First-principles data

Calculations on C on O's site with added F near the interface of amorphous SiO2 on amorphous InGaZnO4 (model 2) (4.0 Å into the amorphous InGaZnO4 from interface 1) with r²SCAN (remark: one site in one model; one charge is only metastable; the glass itself may hold the carrier; includes a wider rearrangement of the stack; the same calculation in HSE06 missed its lab check) yield a defect level (+3/+1) above EV of a-InGaZnO4 of 1.63 eV.